First-principles data

Compound	Space group	Case	Theory	Remark	Result
Ge(C6H5O)(OH)5²⁻ ion in water solution	-	octahedral, singlet, ligand bound by 1 phenolic O; ligand, in any protonation state: phenolate	B3LYP-D4/C-PCM with no outer waters	-	highest ν_harm 3822 cm-1
Cl substituting for Cu at the coincidence interface of Al-terminated θ-CuAl2(001) with Ti(0001)	-	1 solute per 1.08 nm², 3:15 surface unit cell match, twist angle 15°, Ti strain 0.1% and -3.6%	RPBE	not checked against measurements; an idealized interface, with no sites tried inside the Ti; the partner has distorted; may depend strongly on the coverage; the interface was relaxed in a higher electronic state; the solute relaxes over 1 Å off that site	segregation energy from its most stable form, off the lattice sites beside an empty Cu site, in bulk CuAl2 (negative if bound) (most stable site) -2.23 eV
RhCl(CO)2 adsorbed on Rh(211) precovered with 5.6 Al per nm²	-	1.07 nm² cell	r2SCAN+rVV10//rev-vdW-DF2	the same calculation in rev-vdW-DF2 missed its lab check on clean surfaces; a ligand is bound by another atom than usual; an adsorbed state may be short-lived; it may split as it lands; the slab's lower magnetic state isn't used	adsorption energy (negative values indicate binding) -4.84 eV; adsorption energy relative to that on the clean surface (positive = destabilized) 0.08 eV
CuAl2	I4/mcm	dissolved Sc, rich limits set by the pure elements or spontaneous vacancies, ignoring other compounds	RPBE on r2SCAN geometries	the same calculation in r2SCAN missed its lab check; this route is in doubt	activation energy for Al-vacancy-mediated diffusion at equilibrium under Cu-rich conditions, referenced to the most stable site 1.61 eV; activation energy for Al-vacancy-mediated diffusion at equilibrium under Al-rich conditions, referenced to the most stable site 1.83 eV
TaBr5 on Si-terminated TaSi2(10-12) with 6.5 Br atoms per nm² preadsorbed	-	cell cross-section 1.53 nm^2	RPBE//rev-vdW-DF2	the same calculation in rev-vdW-DF2 missed its lab check on clean surfaces; an adsorbed state may be short-lived; the clean surface was searched harder than the layer; it binds differently on the clean surface	adsorption energy relative to that on the clean surface (positive = destabilized) 0.75 eV
gaseous RhCp(CO)(py)	-	name: carbonyl(cyclopentadienyl)(pyridine)rhodium	binary-encounter-Bethe (BEB) theory on G0W0 levels//ωB97X-D3(BJ)	not checked against measurements	⟨σ_ion v⟩ for Maxwellian electrons at kT_e = 2 eV 2.9e-15 m³/s; ⟨σ_ion v⟩ for Maxwellian electrons at kT_e = 3 eV 1.5e-14 m³/s; ⟨σ_ion v⟩ for Maxwellian electrons at kT_e = 5 eV 6.8e-14 m³/s; ⟨σ_ion v⟩ for Maxwellian electrons at kT_e = 10 eV 2.9e-13 m³/s
reaction MoH2(EtCp)2* → MoH2(cyclo[C(CH2CH2)CHCHCHCH])(EtCp)* + H* on Mo(110)	-	-	harmonic transition-state theory on rev-vdW-DF2	this method missed its lab check on barriers; an adsorbate's ring lies on the surface, and has nearly left its metal; it probably has a faster way to split	log10 k_fwd (s⁻¹) at 200 °C 6.3; log10 k_fwd (s⁻¹) at 300 °C 7.4; log10 k_fwd (s⁻¹) at 400 °C 8.1; 300 °C reverse rate constant per site at unit coverages, log10(k/s⁻¹) 2.9
(0001) surface of GaN with three quarters of the topmost gallium atoms capped by NH2 and the remainder by NH3	-	etch step *Ga + *NH2 + HCl(g) → *Ga-Cl + NH3(g) (HCl turning NH2 into NH3), 1.05 nm^2 surface supercell	ωB97M-V//r2SCAN+rVV10	not checked against measurements; a higher saddle may lie on the way; the polar slab has an unscreened field; the saddle covers only a later part of the step; the saddle may be that of another motion	activation barrier relative to the initial state 1.18 eV; relative energy of the transition state, with the separated reactants as zero 0.42 eV
SiHMe3 adsorbed on hydroxylated β-Ga2O3(010), with 5.8 terminal OH and 5.8 bridging OH per nm²	-	coverage 0.73 × 10¹⁴ cm⁻², molecular state	rev-vdW-DF2//r2SCAN+rVV10	not checked against measurements	E_ads (negative for stable adsorption) -0.51 eV
aminated monoclinic HfO2(001), with 3.8 bridging NH2 and 3.8 bridging OH per nm²	-	reaction N-H* + AlMe3 → N-AlMe2* + CH4 (first ligand exchange), slab area 1.06 nm² per cell	RPBE//r2SCAN+rVV10	r2SCAN+rVV10 missed its lab check on barriers	activation energy from the adsorbed state 0.98 eV; energy of the activated complex with the isolated reactants taken as zero 0.85 eV; E(TS) − E(adsorbed products) 1.93 eV
Cu(cyclo[CCHCHCHCH])(P(CH3)3) adsorbed on Al/Cu-terminated η2-CuAl(001) (axes b < c < a)	-	-	rev-vdW-DF2	this method missed its lab check	formation energy (reference phases: Cu(s), CH4(g), PH3(g), H2(g)) 5.54 eV
silicon	-	substitutional C impurity adjacent to a substitutional Bi impurity, charge 0, spin 1/2, about C3v symmetry, nucleus: Si with 4 Si at 2.35 to 2.36 Å, 8.14 Å from the atom with the most spin, mean of 3 alike	r2SCAN on HSE06 geometries	the isotropic part lacks core polarization	²⁹Si isotropic hyperfine coupling constant -18.9 MHz; anisotropic part b of the silicon-29 hyperfine interaction (where A∥ = a + 2b) -1.26 MHz